Simulation summary

When MgBeSnPbAs4 in I-4 is calculated with DFT-r2SCAN, the elastic constant C33 is 91.45 GPa, the elastic constant C44 is 38.88 GPa, the energy of mixing from MgBeSn2As4 and MgBePb2As4 in the I-4 structure is 5.833 meV/atom, the Poisson's ratio (Hill average) is 0.275, the longitudinal speed of sound in a polycrystal is 4.253 km/s and the transverse speed of sound in a polycrystal is 2.370 km/s.
When Hf4NiGe in I422 is calculated with DFT-PBEsol, the elastic constant C33 is 142.4 GPa, the elastic constant C44 is 57.29 GPa, the Poisson's ratio (Hill average) is 0.389, the longitudinal speed of sound in a polycrystal is 3.754 km/s, the transverse speed of sound in a polycrystal is 1.602 km/s and the elastic Debye temperature is 205.2 K.
When TiIr2Ga in I4/mmm is calculated with DFT-PBEsol, the elastic constant C33 is 375.3 GPa, the elastic constant C44 is 118.6 GPa, the Poisson's ratio (Hill average) is 0.306, the longitudinal speed of sound in a polycrystal is 5.250 km/s, the transverse speed of sound in a polycrystal is 2.775 km/s and the elastic Debye temperature is 382.1 K.
We ran DFT-PBEsol on Y5SnS4 in I4/m and found that its elastic constant C33 is 215.4 GPa, its elastic constant C44 is 30.14 GPa, its Poisson's ratio (Hill average) is 0.262, its longitudinal speed of sound in a polycrystal is 5.447 km/s, its transverse speed of sound in a polycrystal is 3.094 km/s and its elastic Debye temperature is 364.9 K.